Compound, Symmetry, System, Theory, Remark, Result
β-Si3N4(0001) at 6.0 Si-H/nm² plus 6.0 NH/nm², -, "etch step (*N)2(*NH)SiH + HF(g) → (*N)(*NH)SiHF + *NH (HF breaking the Si-N back bond (to *N)), simulation box with 1.50 nm² in-plane area", transition-state theory on rev-vdW-DF2//r2SCAN+rVV10, r2SCAN+rVV10 missed its lab check on barriers, "log10 reaction rate (s⁻¹ per free site, from gas, 1 Torr, 25 °C) -6.6; log10 reaction rate (s⁻¹ per free site, from gas, 1 Torr, 250 °C) -2.9; log10 reaction rate (s⁻¹ per free site, from gas, 1 Torr, 600 °C) -0.9; log10 of the forward rate constant (s⁻¹) at 25 °C, starting from the adsorbed reactant -4.0; log10 of the forward rate constant (s⁻¹) at 250 °C, starting from the adsorbed reactant 2.8; log10 of the forward rate constant (s⁻¹) at 600 °C, starting from the adsorbed reactant 6.3"
amorphous InGaO_x (In/Ga = 1/1), -, "O atom (neighbours Ga at 1.85 Å (which has 4 O), In at 2.15 Å (5 O), In at 2.22 Å (6 O), In at 2.23 Å (5 O); 1.47 Å from the defect) at an O vacancy (charge +2; the missing O was bonded to 3 In and 1 Ga; nearest metals In at 2.0 Å, In at 2.1 Å, Ga at 2.3 Å, In at 2.5 Å and Ga at 3.3 Å)", LAK with a full core hole on r2SCAN geometries, such values missed their lab check; a learned potential made the glass, E_onset(with defect) − E_onset(without defect) for the same atom's O K-edge absorption 0.09 eV; E_centroid(with defect) − E_centroid(without defect) for the same atom's O K-edge absorption 0.27 eV
amorphous In-Ga oxide (In:Ga = 1:2), -, "O atom (bonded to 1 In and 2 Ga; 2.32 Å from the defect) at interstitial H (charge -1; as H on metal; nearest metals Ga at 1.6 Å, Ga at 1.8 Å, Ga at 2.9 Å, Ga at 3.1 Å and In at 3.2 Å)", r2SCAN meta-GGA, such values missed their lab check; a learned potential made the glass; usually not the lowest form at this charge; includes a lasting rearrangement of the glass, C_Q(¹⁷O) 5.83 MHz; asymmetry parameter η of the electric field gradient tensor 0.21
"wz-AlN containing Mg and Zr at overall cation-site fractions of 12.5% and 12.5%, with the dopants arranged in unbroken columns along [0001]", -, "no applied stress, Al36Mg6Zr6N48 supercell, polarization reversed uniformly by way of the layered hexagonal phase", HSE06 on r2SCAN+rVV10 geometries, -, calculated band gap Eg (at the transition state) 3.04 eV
reaction Si3H8* → SiH3SiH2* + SiH3* on Ni/Si-terminated NiSi(111) precovered with 1.9 dmap per nm², -, "1.54 nm² cell, dmap: 1-dimethylamino-2-propoxide", harmonic transition-state theory on optB88-vdW//rev-vdW-DF2, "the same calculation in rev-vdW-DF2 missed its lab check on clean surfaces' barriers; the layer has a lower arrangement that the search missed; getting through the layer probably has a higher barrier; only an estimate, as no saddle converged", "log10 of the reverse rate coefficient in s⁻¹ per surface site at 300 °C, for unit coverages of the reacting species -4.7; log10 of the reactive uptake coefficient at 300 °C, excluding site blocking by the layer -5.7"
C, Fd-3m, "Be on C's site next to interstitial H, charge 0, spin 1/2, about Cs symmetry, nucleus: Be with 1 H at 1.25 Å and 4 C at 1.58 to 1.87 Å, part of the defect, 1.8 Å from the atom with the most spin", HSE06 hybrid DFT, probably depends on the cell's size, A_iso(⁹Be) 1.07 MHz; axial hyperfine constant (A∥ − a_iso)/2 of the ⁹Be nucleus -2.88 MHz; beryllium-9 nuclear quadrupole coupling constant (NQCC) -2.54 MHz; ηQ 0.38; site spin magnetisation (Voronoi-cell integration) 0.075 electrons; PAW-sphere s spin population of the atom 0.001 electrons
Si2N2O, Cmc21, "vanadium (V, which isn't a vacancy) on Si's site, net spin 2 μB at charge -1 and 3 μB at charge -2", HISS, such values missed their lab check, 0 K emission peak width (FWHM) for capture of a VBM hole by the -2 charge state 0.63 eV
monoclinic ZrO2, P21/c, "complex formed by an Al atom occupying a Zr lattice site and an Al atom occupying a Zr lattice site, q = 0", r2SCAN meta-GGA, -, "2-atom average of the O net atomic charge (Bader) at 4.0 Å from the defect center -1.40 e; Q_Zr (Bader, single atom at r = 4.8 Å from the defect centre) 2.66 e; 2-atom average of the Zr net atomic charge (Bader) at 5.1 Å from the defect center 2.65 e"
clean In0.5Ga0.5As(110) surface, -, "Cl atom (bonded to Mo, and to In of the surface) of intact adsorbed MoO2Cl2, surface coverage 0.69 nm⁻²", PBEsol ΔSCF on r2SCAN+rVV10 geometries, not checked against measurements; the alloy is an ordered stand-in, Cl 2p3/2 binding energy minus that of Cl bonded to Mo in gaseous MoO2Cl2 -2.94 eV
Ti2AlN, P63/mmc, "vacancy-mediated migration of Fe, substitutional on the Al site, paired with V_Al", r2SCAN meta-GGA, -, "net atomic charge of Fe from Bader analysis, lowest-energy state -1.05 e; magnetic moment of Fe in the lowest-energy state 2.84 μB; defect relaxation volume in the ground state -1.3 Å3; minimum Fe-Ti distance in the ground state 2.81 Å; minimum Fe-Al distance in the ground state 2.92 Å"
β-phase Ga2O3 (010) facet with a hydroxyl layer of 5.8 terminally bound and 5.8 bridge-bonded OH per nm², -, "surface Ga atom (bonded to 5 O, and to O of the adsorbate; 1.8 Å below the adsorbate-free surface's top heavy atom) beside the adsorbed product of the step O-GaMe2* + N2O → O-GaMe(OMe)* + N2 (earlier: GaMe3 binds at O-H and loses Me as CH4), surface coverage 0.73 nm⁻²", PBEsol ΔSCF on r2SCAN+rVV10 geometries, "its lab check passed, but had no case like this; the product may have lower forms", Ga 2p3/2 relative binding energy (substrate line set to zero) -0.14 eV
second intermediate in the aqueous cleavage of the B-N bond of B(NH2)(OH)-NHB(NH2)2 (a cluster model of boron nitride) by water (helped by H3PO4), -, "3 further explicit waters, etchant at 1 mol/L, associative path; at this point: adduct", B3LYP-D4/C-PCM, -, boron–nitrogen separation along the bond to the leaving group 1.520 Å